Calculated properties

crystal & space group & functional & result \\
\hline
tetragonal Y$_{5}$AgAu$_{4}$ & P4/mmm & r2SCAN meta-GGA & imaginary part of the interband dielectric function at 0.5 eV 51; imaginary part of the interband dielectric function at 0.75 eV 49; imaginary part of the interband dielectric function at 1 eV 28; imaginary part of the interband dielectric function at 1.25 eV 11; imaginary part of the interband dielectric function at 1.5 eV 5.8; imaginary part of the interband dielectric function at 2 eV 4.9 \\
monoclinic Mn$_{5}$Pd$_{6}$Ge & C2/m & r2SCAN meta-GGA & magnetization M 0.35 μ_B/atom \\